{"compound": "LiI", "space_group": "Fm-3m", "method": "HSE06+D3", "unit-cell parameter a [Å]": 5.813, "experimental value": "a = 6 Å (rock salt, X-ray diffraction)"}